Simulation summary

At the LDA level, CdS (P6_3/mmc) (at 3 gigapascals) (remark: doubtful: it includes the strain energy of another functional's geometry) shows an enthalpy relative to the wurtzite phase of 41.18 meV per atom.